crystal & space group & theory & remark & hole effective mass (harmonic mean over directions) [m_0] \\
\hline
PtSn$_3$S$_6$Se$_2$ & P3m1 & TM & - & 1.650 \\
ScYNaKTe$_4$ & P2/m & TASK & - & 0.383 \\
CdZn$_3$Ba$_2$O$_6$ & C2 & r2SCAN & doubtful & 1.052 \\
ZnSnSe$_2$ & P6$_3$mc & optB88-vdW & - & 0.618 \\